interstitial C near the interface of SiO2 on the polar faces of 4H-SiC (model 3), 5.4 Å into the 4H-SiC from interface 2, the C face, (000-1), of 4H-SiC against SiO2, bonded to 1 C + 2 Si at charge +2, bonded to 4 Si at charge -2 by HSE06 (remark: one site in one model; this method missed its lab check) → transition level above valence band of 4H-SiC (+2/+1) 0.78 eV, transition level below conduction band of 4H-SiC (+2/+1) 2.36 eV, transition level above valence band of amorphous SiO2 (+2/+1) 3.49 eV, transition level below conduction band of amorphous SiO2 (+2/+1) 3.98 eV, transition level above valence band of 4H-SiC (+1/0) 1.53 eV, transition level below conduction band of 4H-SiC (+1/0) 1.61 eV